compound  symmetry  case  theory  remark  calculated E_gap [eV]
Ti4AlN2O  Amm2, no. 38  -  HSE06  -  0.00
ScZr3S  Pm-3m, no. 221  -  HSE06  -  0.00
MoRu2Si(110) surface  P4/mmm, no. 123  film 4.0 angstroms in thickness  r2SCAN+SOC  -  0.00
ytterbium(II) bromide(110) surface  Pbcn, no. 60  film 10.1 angstroms in thickness  HSE06  doubtful  3.09
PtPd8Sn2  -  (001)-oriented film, thickness t ≈ 12 Å (ordered-cell indices)  r2SCAN-L  -  0.00
CrRh2  -  (10-10)-oriented film, thickness ≈ 12 Å, Ru substituted for the outermost Rh  GGA-PBEsol  -  0.00
MgZrN2  -  (001)-oriented film, ~11 Å slab cut parallel to the {11-20} planes of the hexagonal parent structure  HSE06  -  2.52
PdGeS3  Cmc2_1, no. 36  atomically thin sheet, 2-layer  HSE06  -  1.81
Y3ScO6  R-3, no. 148  -  AM05  -  4.63
Mg5YAg6(001) surface  P2/m, no. 10  film 21.3 angstroms in thickness  OFR2  -  0.00
Al5Si  P-62m  -  HSE06  -  0.00
Au2Cu8Si  -  (100) film, about 13 Å thick (on the ordered crystal's own axes), with Pt for the outermost Au  HSE06  -  0.00